We ran PBEsol on HSE06 geometries on O replacing As next to a Ga-site vacancy (O_As–V_Ga) in GaAs (gallium monoarsenide) (charge 0, spin 1, about Cs symmetry, nucleus: As with 3 Ga at 2.44 to 2.47 Å, 3.61 Å from the atom with the most spin) (remark: the isotropic part lacks core polarization; in a test radical the isotropic part was over 25% off the all-electron value) and found that its A_iso(⁷⁵As) is 153 MHz and its ⁷⁵As dipolar hyperfine coupling A_dip (A∥ = A_iso + 2A_dip) is 31.0 MHz.